DFT results

Calculations on Mn on the Al site at the (112)[11̄0] symmetric tilt grain boundary in θ-CuAl₂ (Γ = 1/0.83 atoms/nm²) with RPBE (remark: not checked against measurements) yield a solute binding energy at the most stable site relative to a substitutional site in bulk CuAl₂, negative if bound of -0.48 eV.